DFT results

* Hf3Zr3GaBi2 (space group P-62m), (10-10) facet, slab thickness = 6.6 Å: DFT-HSE06 (remark: doubtful: it includes the strain energy of another functional's geometry) surface energy per unit area 1.5 J m-2
* PtGaSi (space group P4/nmm), (100) surface, 10.3 Å film: DFT-r2SCAN surface energy per unit area 1.2 J m-2
* Zr2NbPd (space group P4/mmm): v2-sregTM density of states within about 0.2 eV of the Fermi energy 0.823 states/eV per atom, average Fermi velocity 3.657 10⁵ m/s
* LiSr4Ta3O12 (space group Im-3m): DFT-PBEsol (remark: doubtful) harmonic average of the effective mass of holes over crystal directions 1.556 m0
* Mg4MnSTe4 (space group I-4), (100) facet, slab thickness = 14.7 Å: DFT-r2SCAN net magnetic moment μ 0.5 μ_B/atom
* PdZrF6 (space group R-3), neutral vacancy on the Zr sublattice, vs. pure elements, 32 atoms/cell: DFT-PBEsol defect formation energy 13.5 eV
* SnGeS2Se2 (space group Cm), 2D slab, number of layers: 2: SevenNet-0+D3(BJ) (machine-learned potential) cleavage energy 0.3 J m-2
* AgAlO2 (silver aluminium oxide) (space group I-42d), (110) facet, slab thickness = 8.7 Å: DFT-HSE06 calculated VBM–CBM gap 2.6 eV; vs measured: bulk AgAlO2 (orthorhombic β, Pna21): band gap = 2.95 eV